Relaxed structures from a DFT study of the reaction C8H17S* + H2 → OctSH + H* at a full inhibitor layer of 1-octanethiol (bound by OctSH → C8H17S* + ½ H2; 5.6 per nm²) on bare TiN(100)

They can include metastable forms and reference structures, such as a clean host or a free molecule. Learned potentials proposed many of the starting structures, and made any amorphous part.

A slab (C72H154N80S9Ti80), relaxed in r2SCAN+rVV10 with the first 80 atoms held:
395
Lattice="13.3585 0 0 0 13.3585 0 0 0 35" pbc="T T F"
N 0 0 6
N 6.679 0 6
Ti 4.676 0.668 6
Ti 11.355 0.668 6
N 2.672 1.336 6
N 9.351 1.336 6
Ti 0.668 2.004 6
Ti 7.347 2.004 6
N 5.343 2.672 6
N 12.023 2.672 6
Ti 3.34 3.34 6
Ti 10.019 3.34 6
N 1.336 4.008 6
N 8.015 4.008 6
Ti 6.011 4.676 6
Ti 12.691 4.676 6
N 4.008 5.343 6
N 10.687 5.343 6
Ti 2.004 6.011 6
Ti 8.683 6.011 6
N 0 6.679 6
N 6.679 6.679 6
Ti 4.676 7.347 6
Ti 11.355 7.347 6
N 2.672 8.015 6
N 9.351 8.015 6
Ti 0.668 8.683 6
Ti 7.347 8.683 6
N 5.343 9.351 6
N 12.023 9.351 6
Ti 3.34 10.019 6
Ti 10.019 10.019 6
N 1.336 10.687 6
N 8.015 10.687 6
Ti 6.011 11.355 6
Ti 12.691 11.355 6
N 4.008 12.023 6
N 10.687 12.023 6
Ti 2.004 12.691 6
Ti 8.683 12.691 6
Ti 0 0 8.112
Ti 6.679 0 8.112
N 4.676 0.668 8.112
N 11.355 0.668 8.112
Ti 2.672 1.336 8.112
Ti 9.351 1.336 8.112
N 0.668 2.004 8.112
N 7.347 2.004 8.112
Ti 5.343 2.672 8.112
Ti 12.023 2.672 8.112
N 3.34 3.34 8.112
N 10.019 3.34 8.112
Ti 1.336 4.008 8.112
Ti 8.015 4.008 8.112
N 6.011 4.676 8.112
N 12.691 4.676 8.112
Ti 4.008 5.343 8.112
Ti 10.687 5.343 8.112
N 2.004 6.011 8.112
N 8.683 6.011 8.112
Ti 0 6.679 8.112
Ti 6.679 6.679 8.112
N 4.676 7.347 8.112
N 11.355 7.347 8.112
Ti 2.672 8.015 8.112
Ti 9.351 8.015 8.112
N 0.668 8.683 8.112
N 7.347 8.683 8.112
Ti 5.343 9.351 8.112
Ti 12.023 9.351 8.112
N 3.34 10.019 8.112
N 10.019 10.019 8.112
Ti 1.336 10.687 8.112
Ti 8.015 10.687 8.112
N 6.011 11.355 8.112
N 12.691 11.355 8.112
Ti 4.008 12.023 8.112
Ti 10.687 12.023 8.112
N 2.004 12.691 8.112
N 8.683 12.691 8.112
Ti 4.666 0.663 10.234
Ti 11.362 0.683 10.221
Ti 0.66 1.988 10.236
Ti 7.361 2.012 10.225
Ti 3.351 3.344 10.229
Ti 10.008 3.347 10.242
Ti 5.999 4.677 10.241
Ti 12.702 4.656 10.21
Ti 2.021 6.025 10.23
Ti 8.699 6.018 10.227
N 13.355 6.679 10.238
Ti 11.323 7.334 10.227
Ti 4.664 7.361 10.237
Ti 0.712 8.684 10.214
Ti 7.338 8.666 10.248
N 12.023 9.346 10.234
Ti 3.322 9.981 10.247
Ti 9.997 10.036 10.2
Ti 6.02 11.36 10.227
Ti 12.679 11.369 10.211
Ti 2.024 12.683 10.235
Ti 8.666 12.69 10.233
N 6.673 0.01 10.27
N 2.667 1.338 10.268
N 9.356 1.333 10.269
N 5.349 2.665 10.269
N 12.018 2.677 10.271
N 1.346 3.999 10.267
N 8.011 4.02 10.273
N 10.694 5.336 10.271
N 4.008 5.351 10.268
N 6.679 6.672 10.278
N 2.672 8.006 10.25
N 9.344 8.024 10.271
N 5.341 9.358 10.275
N 1.332 10.69 10.266
N 8.009 10.679 10.267
N 4.01 12.005 10.277
N 10.676 12.038 10.257
N 0.008 13.349 10.266
N 11.413 0.694 12.249
N 12.753 4.691 12.239
Ti 13.345 6.685 12.219
Ti 12.012 9.358 12.21
N 10.069 10.06 12.226
N 12.614 11.329 12.234
N 4.614 0.63 12.296
N 0.604 1.963 12.281
N 7.411 2.036 12.254
N 9.965 3.313 12.315
N 3.402 3.369 12.267
N 5.951 4.64 12.297
N 1.944 5.995 12.298
N 8.754 6.047 12.265
N 4.729 7.377 12.285
N 7.286 8.649 12.314
N 0.613 8.683 12.302
N 3.27 9.964 12.292
N 6.074 11.385 12.251
N 2.062 12.711 12.294
N 8.622 12.662 12.299
Ti 6.677 0.02 12.375
Ti 9.372 1.321 12.382
Ti 2.665 1.353 12.373
Ti 5.362 2.651 12.376
Ti 12.015 2.707 12.377
Ti 1.353 3.967 12.369
Ti 8.014 4.036 12.382
Ti 10.709 5.331 12.393
Ti 4.002 5.364 12.374
Ti 6.7 6.658 12.392
N 11.359 7.353 12.402
Ti 9.355 8.038 12.381
Ti 5.335 9.372 12.373
Ti 1.338 10.677 12.37
Ti 8.036 10.659 12.379
Ti 4.023 12.011 12.387
Ti 10.661 12.064 12.358
Ti 0.012 13.31 12.358
Ti 2.652 7.982 12.704
H 1.962 8.48 14.173
S 10.283 0.155 14.524
S 6.258 1.491 14.516
S 2.193 2.743 14.504
S 7.58 5.476 14.535
S 8.983 9.496 14.513
S 4.95 10.867 14.524
S 0.789 11.896 14.509
S 11.624 4.232 14.553
S 3.637 6.662 14.575
H 12.227 10.433 14.571
H 0.236 1.397 14.909
H 1.613 5.452 15.094
H 4.333 0.206 15.196
H 5.639 4.197 15.2
H 7.062 8.208 15.206
H 3.022 9.624 15.221
H 8.317 12.288 15.221
H 9.632 3.073 15.275
C 12.851 10.929 15.333
C 0.89 2.016 15.535
C 5.005 0.909 15.7
C 6.327 4.877 15.714
C 2.281 6.11 15.661
C 7.753 8.894 15.708
C 3.718 10.295 15.734
C 9.041 12.937 15.725
C 10.382 3.694 15.777
H 0.863 9.34 15.797
H 12.182 11.622 15.847
H 0.277 2.833 15.917
H 1.712 7.004 15.935
H 4.408 1.778 15.99
H 5.747 5.749 16.024
H 7.173 9.763 16.029
H 8.501 0.465 16.068
H 9.876 4.597 16.128
H 12.115 8.209 16.07
H 3.144 11.169 16.055
H 2.145 0.424 16.233
C 0.072 9.909 16.296
H 8.983 7.34 16.541
H 10.167 11.294 16.514
H 11.448 2.005 16.559
H 7.486 3.294 16.588
H 3.444 4.554 16.553
H 4.949 8.742 16.554
H 6.205 12.726 16.588
C 1.482 1.184 16.658
C 12.376 8.95 16.839
H 13.11 13.285 16.829
C 5.657 0.259 16.912
C 11.021 2.939 16.936
C 6.967 4.2 16.916
C 2.821 5.391 16.883
C 8.429 8.219 16.892
C 4.362 9.592 16.917
C 9.708 12.215 16.887
H 11.448 9.495 17.051
H 0.55 10.442 17.125
H 1.075 4.189 17.225
H 6.398 0.948 17.335
H 2.102 1.822 17.299
H 11.852 3.532 17.342
H 7.73 4.865 17.339
H 9.169 8.907 17.317
H 10.519 12.841 17.28
H 3.477 6.07 17.443
H 2.653 8.392 17.395
H 5.063 10.272 17.418
C 0.41 0.5 17.492
H 5.205 3.157 17.592
H 6.701 7.117 17.563
H 7.969 11.191 17.644
H 3.92 12.531 17.565
H 9.196 2.047 17.664
C 1.726 4.859 17.798
H 11.995 6.284 17.901
C 3.319 9.093 17.91
H 13.133 1.255 17.967
C 5.949 3.853 17.998
H 0.489 7.842 17.957
C 7.438 7.818 17.977
C 8.745 11.874 18.017
C 4.646 13.236 17.986
C 10.033 2.637 18.06
H 1.084 5.679 18.142
C 12.842 8.252 18.109
H 1.647 12.204 18.085
H 2.683 9.928 18.233
H 4.066 0.762 18.28
H 5.391 4.757 18.279
H 6.868 8.701 18.293
H 8.219 12.781 18.34
H 9.596 3.576 18.423
H 10.87 7.488 18.493
H 3.004 3.351 18.637
C 11.907 7.146 18.577
C 0.991 12.945 18.559
H 12.659 11.618 18.725
H 4.605 7.618 18.8
H 11.058 0.931 18.874
H 8.659 6.295 18.877
H 12.948 9.004 18.903
H 10.015 10.364 18.894
H 5.906 11.761 18.916
H 7.14 2.344 18.968
C 2.297 4.11 18.995
C 3.921 8.41 19.13
H 1.635 0.172 19.228
C 10.664 1.89 19.229
H 0.638 2.769 19.216
C 6.584 3.248 19.244
C 8.112 7.194 19.19
C 9.445 11.247 19.216
C 5.289 12.615 19.219
C 13.286 12.237 19.383
H 2.266 7.091 19.493
H 11.532 2.453 19.599
H 7.332 3.945 19.644
H 2.891 4.798 19.611
H 8.871 7.886 19.577
H 10.187 11.953 19.609
H 4.541 9.127 19.686
H 5.981 13.337 19.674
H 11.687 4.636 19.794
H 3.58 11.445 19.785
H 12.612 12.986 19.816
H 4.837 2.201 19.931
C 1.236 3.437 19.85
H 6.393 6.135 19.94
H 7.753 10.132 19.942
H 8.882 0.996 20.039
C 12.173 6.711 20.013
H 13.245 6.515 20.15
C 2.875 7.808 20.058
H 1.119 10.582 20.076
H 0.537 4.192 20.233
H 10.319 5.649 20.194
C 5.577 2.904 20.333
C 7.149 6.838 20.314
C 8.485 10.852 20.331
C 4.276 12.151 20.256
C 9.706 1.634 20.386
C 11.376 5.481 20.42
H 2.181 8.591 20.389
C 0.496 11.379 20.503
H 2.543 1.918 20.63
H 5.012 3.804 20.611
H 6.595 7.737 20.614
H 7.905 11.733 20.635
H 3.661 13.003 20.578
H 9.243 2.58 20.695
H 11.936 7.544 20.69
H 12.082 10.194 20.755
H 4.182 6.342 20.933
C 1.808 2.639 21.013
H 0.202 1.224 21.132
H 5.562 10.672 21.143
H 1.169 11.987 21.121
H 8.347 5.308 21.245
H 10.901 0.075 21.267
H 6.795 1.413 21.297
C 3.471 7.108 21.271
H 9.762 9.38 21.25
C 12.772 10.77 21.381
C 7.838 6.238 21.532
C 4.91 11.492 21.473
C 10.376 0.983 21.589
C 6.212 2.299 21.578
H 1.84 5.746 21.581
C 9.178 10.261 21.55
H 2.368 3.308 21.68
C 0.744 1.896 21.807
H 12.176 11.582 21.814
C 11.528 5.126 21.892
H 8.631 6.918 21.873
H 4.063 7.825 21.855
H 3.233 10.238 21.946
H 9.906 10.984 21.937
H 11.152 1.654 21.977
H 6.937 3.009 22
H 5.569 12.211 21.979
H 10.976 4.218 22.149
H 0.528 9.052 22.079
H 4.487 1.196 22.221
H 0.002 2.614 22.176
H 12.579 4.965 22.153
C 2.429 6.457 22.172
H 6.099 5.272 22.337
H 7.487 9.154 22.278
H 8.659 13.282 22.327
H 11.154 5.933 22.528
H 1.722 7.218 22.52
C 13.318 9.888 22.493
C 3.89 10.947 22.464
H 2.056 0.378 22.621
C 5.199 1.912 22.647
C 9.41 0.626 22.71
C 6.89 5.945 22.686
C 8.219 9.873 22.666
H 3.242 11.764 22.803
H 4.608 2.793 22.923
C 1.315 1.101 22.972
H 8.856 1.522 23.012
H 3.74 4.967 23.04
H 6.385 6.871 22.986
H 7.642 10.755 22.969
H 12.516 9.472 23.108
H 0.63 10.452 23.149
C 3.045 5.744 23.367
H 5.172 9.442 23.356
H 0.537 0.548 23.504
H 6.424 0.425 23.648
H 8.101 4.4 23.609
H 9.51 8.399 23.595
H 10.665 12.481 23.645
H 1.814 1.757 23.69
C 4.531 10.271 23.668
C 10.109 0.022 23.921
C 5.842 1.318 23.893
C 7.597 5.33 23.886
C 8.93 9.283 23.875
H 2.285 5.271 23.992
H 3.608 6.442 23.993
H 5.157 10.974 24.225
H 8.357 6.009 24.282
H 9.625 10.006 24.31
H 10.823 0.729 24.351
H 6.523 2.033 24.362
H 3.781 9.874 24.354
H 5.093 1.034 24.635
H 6.898 5.103 24.694
H 8.225 8.986 24.654
H 9.398 13.106 24.703

A slab (C72H154N80S9Ti80), relaxed in r2SCAN+rVV10 with the first 80 atoms held:
395
Lattice="13.3585 0 0 0 13.3585 0 0 0 35" pbc="T T F"
N 0 0 6
N 6.679 0 6
Ti 4.676 0.668 6
Ti 11.355 0.668 6
N 2.672 1.336 6
N 9.351 1.336 6
Ti 0.668 2.004 6
Ti 7.347 2.004 6
N 5.343 2.672 6
N 12.023 2.672 6
Ti 3.34 3.34 6
Ti 10.019 3.34 6
N 1.336 4.008 6
N 8.015 4.008 6
Ti 6.011 4.676 6
Ti 12.691 4.676 6
N 4.008 5.343 6
N 10.687 5.343 6
Ti 2.004 6.011 6
Ti 8.683 6.011 6
N 0 6.679 6
N 6.679 6.679 6
Ti 4.676 7.347 6
Ti 11.355 7.347 6
N 2.672 8.015 6
N 9.351 8.015 6
Ti 0.668 8.683 6
Ti 7.347 8.683 6
N 5.343 9.351 6
N 12.023 9.351 6
Ti 3.34 10.019 6
Ti 10.019 10.019 6
N 1.336 10.687 6
N 8.015 10.687 6
Ti 6.011 11.355 6
Ti 12.691 11.355 6
N 4.008 12.023 6
N 10.687 12.023 6
Ti 2.004 12.691 6
Ti 8.683 12.691 6
Ti 0 0 8.112
Ti 6.679 0 8.112
N 4.676 0.668 8.112
N 11.355 0.668 8.112
Ti 2.672 1.336 8.112
Ti 9.351 1.336 8.112
N 0.668 2.004 8.112
N 7.347 2.004 8.112
Ti 5.343 2.672 8.112
Ti 12.023 2.672 8.112
N 3.34 3.34 8.112
N 10.019 3.34 8.112
Ti 1.336 4.008 8.112
Ti 8.015 4.008 8.112
N 6.011 4.676 8.112
N 12.691 4.676 8.112
Ti 4.008 5.343 8.112
Ti 10.687 5.343 8.112
N 2.004 6.011 8.112
N 8.683 6.011 8.112
Ti 0 6.679 8.112
Ti 6.679 6.679 8.112
N 4.676 7.347 8.112
N 11.355 7.347 8.112
Ti 2.672 8.015 8.112
Ti 9.351 8.015 8.112
N 0.668 8.683 8.112
N 7.347 8.683 8.112
Ti 5.343 9.351 8.112
Ti 12.023 9.351 8.112
N 3.34 10.019 8.112
N 10.019 10.019 8.112
Ti 1.336 10.687 8.112
Ti 8.015 10.687 8.112
N 6.011 11.355 8.112
N 12.691 11.355 8.112
Ti 4.008 12.023 8.112
Ti 10.687 12.023 8.112
N 2.004 12.691 8.112
N 8.683 12.691 8.112
Ti 4.664 0.66 10.234
Ti 11.361 0.678 10.22
Ti 0.653 1.994 10.236
Ti 7.359 2.013 10.224
Ti 3.355 3.346 10.229
Ti 10.012 3.344 10.244
Ti 6.003 4.671 10.237
Ti 12.706 4.689 10.226
Ti 1.981 6.006 10.231
Ti 8.702 6.023 10.23
N 13.356 6.683 10.222
Ti 11.361 7.322 10.232
Ti 4.68 7.351 10.235
Ti 0.682 8.664 10.231
Ti 7.334 8.673 10.238
N 12.024 9.346 10.235
Ti 3.324 10.009 10.232
Ti 10.007 10.031 10.208
Ti 6.025 11.358 10.226
Ti 12.685 11.367 10.212
Ti 2.019 12.691 10.232
Ti 8.665 12.689 10.23
N 6.673 0.01 10.269
N 2.666 1.342 10.269
N 9.354 1.332 10.268
N 5.347 2.664 10.267
N 12.017 2.682 10.273
N 1.342 3.993 10.269
N 8.013 4.02 10.272
N 10.695 5.335 10.277
N 4.003 5.351 10.272
N 6.685 6.67 10.272
N 2.674 8.003 10.274
N 9.353 8.022 10.272
N 5.336 9.357 10.273
N 1.329 10.685 10.262
N 8.013 10.678 10.265
N 4.011 12.011 10.27
N 10.676 12.036 10.256
N 0.006 13.352 10.265
Ti 12.024 9.356 12.221
N 10.073 10.059 12.234
N 12.617 11.332 12.229
N 4.611 0.63 12.294
N 11.412 0.695 12.251
N 0.598 1.962 12.28
N 7.409 2.035 12.255
N 9.957 3.308 12.304
N 3.402 3.369 12.266
N 5.948 4.641 12.291
N 12.748 4.689 12.254
N 1.948 5.965 12.273
N 8.756 6.049 12.269
N 4.736 7.375 12.274
N 7.287 8.65 12.3
N 3.269 9.975 12.294
N 6.072 11.383 12.255
N 2.057 12.717 12.292
N 8.62 12.659 12.293
Ti 6.674 0.022 12.372
Ti 9.368 1.317 12.379
Ti 2.664 1.353 12.374
Ti 5.361 2.652 12.375
Ti 12.01 2.696 12.388
Ti 1.351 3.977 12.373
Ti 8.012 4.035 12.377
Ti 10.711 5.33 12.403
Ti 4.002 5.372 12.377
Ti -0.001 6.693 12.438
Ti 6.698 6.661 12.384
N 11.344 7.355 12.369
Ti 2.669 7.989 12.39
Ti 9.355 8.041 12.379
N 0.668 8.696 12.379
Ti 5.333 9.373 12.376
Ti 1.338 10.686 12.364
Ti 8.037 10.658 12.376
Ti 4.02 12.003 12.378
Ti 10.661 12.059 12.357
Ti 0.01 13.312 12.357
H 13.298 6.822 14.157
S 10.277 0.13 14.516
S 6.25 1.486 14.514
S 2.188 2.748 14.503
S 11.573 4.158 14.543
S 7.556 5.486 14.522
S 3.511 6.819 14.53
S 8.963 9.49 14.507
H 12.173 10.476 14.548
S 4.917 10.844 14.518
S 0.778 11.883 14.51
H 0.224 1.41 14.9
H 1.558 5.512 15.063
H 4.321 0.197 15.173
H 9.586 2.939 15.217
H 5.599 4.216 15.158
H 7.032 8.207 15.181
H 3.003 9.542 15.163
H 8.309 12.258 15.196
C 12.837 10.906 15.316
C 0.88 2.022 15.53
C 2.208 6.182 15.631
H 0.779 9.224 15.643
C 4.99 0.896 15.687
C 10.312 3.584 15.727
C 6.278 4.899 15.68
C 7.722 8.888 15.69
C 3.665 10.237 15.689
C 9.029 12.907 15.707
H 0.269 2.84 15.915
H 1.585 7.028 15.934
H 12.208 11.587 15.892
H 8.485 0.433 16.048
H 4.391 1.763 15.979
H 5.692 5.773 15.976
H 12.061 8.142 16.009
H 7.143 9.758 16.011
H 3.056 11.093 15.995
H 9.778 4.478 16.061
H 2.128 0.423 16.221
C 0.048 9.816 16.205
H 11.398 1.927 16.547
H 3.43 4.644 16.481
H 8.939 7.326 16.523
H 4.897 8.703 16.54
H 10.148 11.264 16.502
C 1.466 1.181 16.65
H 7.435 3.321 16.563
H 6.188 12.71 16.571
C 2.798 5.466 16.832
C 12.329 8.891 16.765
H 13.078 13.302 16.799
C 5.635 0.238 16.897
C 10.952 2.86 16.904
C 6.908 4.224 16.89
C 8.391 8.208 16.874
C 4.307 9.558 16.887
C 9.688 12.185 16.873
H 11.415 9.462 16.968
H 0.598 10.29 17.026
H 1.067 4.243 17.17
H 6.369 0.927 17.332
H 2.084 1.813 17.297
H 11.771 3.474 17.302
H 7.666 4.891 17.317
H 9.136 8.89 17.301
H 10.498 12.809 17.27
H 3.449 6.148 17.393
H 2.59 8.378 17.398
H 5.005 10.252 17.371
C 0.388 0.493 17.473
H 6.654 7.119 17.547
H 3.899 12.494 17.529
H 9.132 1.964 17.643
H 5.15 3.17 17.559
H 7.942 11.166 17.622
C 1.718 4.907 17.75
H 11.972 6.228 17.842
H 0.435 7.811 17.919
C 3.27 9.079 17.896
H 13.123 1.245 17.968
C 9.965 2.566 18.03
C 5.891 3.868 17.969
C 7.397 7.814 17.959
C 8.719 11.845 17.998
H 1.605 12.167 18.022
C 4.616 13.202 17.959
H 1.071 5.717 18.108
C 12.78 8.21 18.05
H 2.648 9.923 18.219
H 4.028 0.723 18.252
H 5.329 4.766 18.254
H 6.834 8.701 18.277
H 8.195 12.754 18.32
H 9.522 3.507 18.38
H 10.813 7.415 18.4
C 11.854 7.093 18.509
C 0.959 12.906 18.516
H 2.988 3.38 18.57
H 12.618 11.588 18.652
H 4.561 7.605 18.782
H 12.863 8.968 18.841
H 11.007 0.881 18.863
H 7.089 2.357 18.928
C 2.29 4.143 18.936
H 8.61 6.282 18.852
H 9.977 10.328 18.879
H 5.867 11.723 18.896
H 0.606 2.832 19.144
C 3.884 8.402 19.114
H 1.612 0.109 19.197
C 10.605 1.84 19.207
C 6.53 3.258 19.21
C 8.071 7.184 19.17
C 9.412 11.215 19.2
C 5.254 12.582 19.196
C 13.246 12.192 19.323
H 2.221 7.103 19.503
H 11.469 2.415 19.565
H 7.278 3.955 19.611
H 2.891 4.82 19.557
H 8.838 7.87 19.554
H 10.159 11.917 19.591
H 5.95 13.302 19.648
H 11.675 4.588 19.744
H 4.514 9.121 19.656
C 1.221 3.475 19.787
H 3.539 11.423 19.771
H 12.576 12.939 19.766
H 4.789 2.201 19.897
H 6.351 6.133 19.926
H 7.713 10.111 19.927
H 8.827 0.953 20.031
C 12.098 6.677 19.954
H 1.047 10.506 19.996
H 10.272 5.563 20.11
H 13.173 6.514 20.118
C 2.846 7.813 20.059
H 0.541 4.238 20.186
C 4.238 12.129 20.236
C 5.528 2.905 20.301
C 7.111 6.832 20.297
C 8.449 10.829 20.314
C 9.654 1.592 20.369
C 11.329 5.427 20.357
H 2.167 8.604 20.399
C 0.442 11.311 20.433
H 2.501 1.917 20.535
H 4.96 3.802 20.582
H 11.822 7.508 20.619
H 6.563 7.733 20.601
H 7.873 11.714 20.614
H 3.628 12.987 20.552
H 9.194 2.54 20.677
H 11.99 10.18 20.668
C 1.781 2.645 20.933
H 4.151 6.335 20.917
H 0.15 1.255 21.026
H 5.52 10.653 21.134
H 1.127 11.897 21.058
H 8.311 5.297 21.218
H 9.718 9.355 21.242
H 10.848 0.033 21.251
H 6.747 1.411 21.26
C 3.453 7.108 21.264
C 12.704 10.716 21.304
C 6.167 2.298 21.543
C 7.805 6.228 21.51
C 9.136 10.24 21.538
C 4.872 11.478 21.457
C 10.33 0.945 21.571
H 2.353 3.29 21.612
H 1.808 5.768 21.592
C 0.703 1.907 21.714
C 11.467 5.089 21.834
H 8.601 6.905 21.847
H 4.059 7.819 21.84
H 12.139 11.537 21.762
H 0.383 8.93 21.947
H 3.193 10.232 21.946
H 9.865 10.961 21.925
H 11.112 1.615 21.951
H 6.895 3.006 21.962
H 5.533 12.199 21.956
H 13.332 2.631 22.094
H 10.937 4.168 22.091
H 12.517 4.961 22.113
H 4.442 1.198 22.193
C 2.415 6.469 22.178
H 6.068 5.265 22.322
H 7.44 9.139 22.264
H 8.612 13.258 22.327
C 13.222 9.784 22.388
H 1.986 0.35 22.5
H 11.059 5.891 22.456
H 1.724 7.238 22.539
C 3.851 10.946 22.455
C 5.157 1.914 22.616
C 9.37 0.6 22.701
C 6.863 5.935 22.669
C 8.172 9.857 22.652
H 3.205 11.767 22.786
C 1.26 1.082 22.865
H 4.567 2.796 22.891
H 8.823 1.501 23.001
H 3.717 4.956 23.021
H 6.362 6.863 22.973
H 12.41 9.395 23.006
H 0.57 10.299 23.045
H 7.597 10.741 22.95
H 0.473 0.536 23.39
C 3.039 5.743 23.361
H 5.13 9.446 23.362
H 6.379 0.426 23.617
H 1.774 1.717 23.591
H 8.074 4.385 23.582
H 9.457 8.383 23.588
H 10.622 12.452 23.635
C 4.493 10.281 23.666
C 5.802 1.322 23.861
C 7.575 5.317 23.864
C 8.878 9.269 23.865
C 10.073 13.357 23.91
H 2.282 5.279 23.997
H 3.622 6.43 23.98
H 5.122 10.989 24.213
H 10.794 0.703 24.332
H 6.489 2.036 24.323
H 8.34 5.992 24.255
H 9.573 9.991 24.3
H 3.742 9.895 24.359
H 5.055 1.045 24.608
H 8.17 8.975 24.642
H 6.88 5.091 24.676
H 9.366 13.09 24.698
